At the LAK on r²SCAN geometries level, an O atom (bonded to 2 Ga and 1 Zn; 2.60 Å from the defect) at interstitial H (charge -1; as H on metal; nearest metals Ga at 1.6 Å, Zn at 1.8 Å, Ga at 3.0 Å, Zn at 3.2 Å and Ga at 3.3 Å) in InGaZnO4 in a low-density amorphous state at 5.24 g/cm³ (remark: such values missed their lab check; a learned potential made the glass; usually not the lowest form at this charge) shows a nuclear quadrupole coupling constant C_Q of ¹⁷O of -3.78 MHz.